Computed values

With HSE06, we obtain for Cd4Sn3GeAs8 in C2 (remark: doubtful: it includes the strain energy of another functional's geometry) an alloy formation enthalpy from the I-42d parent compounds CdSnAs2 and CdGeAs2 of 4.642 meV atom⁻¹.
Calculations on ordered CdSn0.25Ge0.75As2 in C2 with HSE06 (remark: doubtful: it includes the strain energy of another functional's geometry) yield an alloy formation enthalpy from the I-42d parent compounds CdSnAs2 and CdGeAs2 of 5.130 meV atom⁻¹.